crystal; system; method; remark; result
Co/Si-terminated CoSi2(110) with one Si atom 1.9 Å below the surface replaced by F; -; rev-vdW-DF2; metastable, as the impurity lies over 1 eV lower away from the site; "perpendicular height of fluorine measured from the outermost atoms of the clean surface -2.34 Å; F displacement from the ideal lattice site 0.56 Å; shortest d(F–Co) 2.11 Å; shortest d(F–Si) 2.54 Å; Bader net atomic charge Q(F) -0.71 e; maximal displacement magnitude among host atoms 0.23 Å"
subsurface fluorine occupying an interstitial position in Si-terminated tetragonal MoSi2(112); energetically most favourable site 2.15–4.3 Å into the slab, at 1.2 F atoms per square nanometre; rev-vdW-DF2; -; "perpendicular height of fluorine measured from the outermost atoms of the clean surface -5.01 Å; shortest d(F–Si) 1.80 Å; shortest d(F–Mo) 2.15 Å; Bader net atomic charge Q(F) -0.92 e"